## orthorhombic SiSe<sub>2</sub>, (001)-plane biaxial strain: -3%
rev-vdW-DF2 results
lowest zone-center optical phonon frequency (negative if imaginary): 66.43 cm^-1

## Li<sub>2</sub>ZnSiSe<sub>2</sub>Te<sub>2</sub> in C2
DFT (PBEsol) results
lowest zone-center optical phonon frequency (negative if imaginary): 56.84 cm^-1

## La<sub>4</sub>SnSbTe<sub>2</sub> in P2/m
HSE06 hybrid DFT results
lowest zone-center optical phonon frequency (negative if imaginary): 58.49 cm^-1

## Pb<sub>5</sub>CdSe<sub>3</sub>S<sub>3</sub> in P4/mmm
DFT-LDA results
lowest zone-center optical phonon frequency (negative if imaginary): 19.74 cm^-1

## C15H10O2 in P-1, at 1 GPa
rVV10 results
lowest zone-center optical phonon frequency (negative if imaginary): 38.95 cm^-1

## Fe<sub>2</sub>Co<sub>3</sub>PtNi<sub>2</sub> in Pmm2
EAM (force field) results
lowest zone-center optical phonon frequency (negative if imaginary): 88.10 cm^-1

## A15 V<sub>3</sub>Pb
DFT (PBEsol) results
lowest zone-center optical phonon frequency (negative if imaginary): 66.33 cm^-1

## Au2BiSe in R-3m
PET-OMAD-S (machine-learned potential) results
lowest zone-center optical phonon frequency (negative if imaginary): -32.20 cm^-1